CHGNet 0.3.0 (machine-learned potential) predicts that Heusler FeCo₂Ga (+0.75% uniaxial strain along [111]) has a lowest q = 0 optical phonon frequency ν_opt (minus sign if imaginary) of 132.8 1/cm.
DFT (PBEsol) predicts that tetragonal La₄In₂O (space group I4/mmm) has a ρ(300 K) of 112 μΩ·cm.